Computed values

Calculations on Yb-substituted AlN in the rocksalt structure (Yb cation-site fraction 25%) (stress-free, one quasi-random Al36Yb12N48 cell) with r2SCAN+rVV10 (remark: this method missed its lab check) yield an energy relative to the wurtzite phase of 306.1 meV per formula unit.
Calculations on GaN:Mg (rock salt, 6.25 cation% Mg, 2.08% of N sites vacant for charge compensation) (stress-free, one quasi-random Ga45Mg3N47 cell) with DFT-r2SCAN (remark: the same calculation in r2SCAN+rVV10 missed its lab check) yield an energy relative to the wurtzite phase of 788.7 meV per formula unit.
With r2SCAN+rVV10, we obtain for zinc and zirconium co-doped GaN, hexagonal BN-like polymorph with planarity enforced, 8.33% and 8.33% of cation sites respectively (stress-free, one quasi-random Ga40Zn4Zr4N48 cell) (remark: not checked against measurements) an energy relative to the wurtzite phase of 361.6 meV per formula unit.
With DFT (LDA), we obtain for strontium and tin co-doped AlN, rocksalt phase, at 4.17% and 4.17% of the cation sites, respectively (stress-free, one quasi-random Al44Sr2Sn2N48 cell) (remark: the same calculation in r2SCAN+rVV10 missed its lab check) an energy relative to the wurtzite phase of 299.2 meV per formula unit.
With HSE06 on r2SCAN+rVV10 geometries, we obtain for magnesium and titanium co-doped AlN, rocksalt phase, at 16.7% and 16.7% of the cation sites, respectively (stress-free, one quasi-random Al32Mg8Ti8N48 cell) (remark: the same calculation in r2SCAN+rVV10 missed its lab check) an energy relative to the wurtzite phase of 103.3 meV per formula unit.
Calculations on zinc blende GaN with Mg on 25% of the cation sites and Zr on 25% of the cation sites (stress-free, one quasi-random Ga24Mg12Zr12N48 cell) with DFT (LDA) (remark: not checked against measurements) yield an energy relative to the wurtzite phase of 62.7 meV per formula unit.
Calculations on sphalerite-structure GaN:(Ca,Ti) with 12.5 at.% Ca and 12.5 at.% Ti relative to all cations (stress-free, one quasi-random Ga36Ca6Ti6N48 cell) with DFT (LDA) (remark: not checked against measurements; sensitive to the k-mesh or electronic state) yield an energy relative to the wurtzite phase of 15.1 meV per formula unit.
With DFT-PBEsol, we obtain for sphalerite-structure GaN:(Zn,Zr) with 12.5 at.% Zn and 12.5 at.% Zr relative to all cations (stress-free, one quasi-random Ga36Zn6Zr6N48 cell) (remark: not checked against measurements) an energy relative to the wurtzite phase of 2.7 meV per formula unit.